Calculated properties

Formula	Symmetry	Case	Functional	Result
Hf2Ti3Ge4(11-1) surface	P21/c	-	r²SCAN	specific surface energy 1.92 J m⁻²
Nb2Si	I4/mcm	-	r2SCAN+rVV10	modulus of rigidity 110 GPa; elastic modulus (E) 279 GPa
Pd2CuAl4	P4/mmm	-	r2SCAN+rVV10	volume per atom 15.0 A^3/atom
Ba2Pd2Ge	Fdd2	-	r2SCAN+rVV10	magnetic moment 0.00 μ_B/atom
Ba5Nb3O12F	P63/m	element: O	r2SCAN, initial state alone	average O 1s binding energy in the initial-state approximation 525.88 eV; maximum O 1s BE difference between sites (initial-state estimate) 0.13 eV
LiYB	Cmcm	-	r²SCAN	calculated E_g 0.00 eV
Co2AlGe2	P-3m1	-	r²SCAN	magnetic moment 0.00 μ_B/atom
Y5SiSe5	C2/m	-	r2SCAN+rVV10	magnetic moment 0.00 μ_B/atom
Ba3Ag2S4	C2/c	neutral vacant sulfur site	r²SCAN	change in total cell magnetization due to one vacancy 0.00 μ_B
barium zincate (BaZnO2)	P3121	-	r2SCAN, averaged at 300 K, over all directions	average hole effective mass 4.04 m_e
Sr4(CN2)N2	Pnma	-	r²SCAN	mass per unit volume 4.12 g/cm³; E_hull (compound itself excluded from the hull) -9 meV atom⁻¹; crystal binding energy relative to isolated atoms 4.61 eV atom⁻¹
Ag2GaAlTe4	I-4	-	TASK	calculated difference between the minimum direct gap and the fundamental gap with the TASK functional 0.00 eV